When the reaction CoCp(CO)2 → C7H4CoO2* + H* (by C-H scission; CoCp(CO)2 = dicarbonyl(cyclopentadienyl)cobalt) on bare Cu(111) (0.88 nm² cell) is calculated with optB88-vdW//r²SCAN+rVV10 (remark: not checked against measurements), the E(adsorbed products) − E(separated reactants) is -0.52 eV.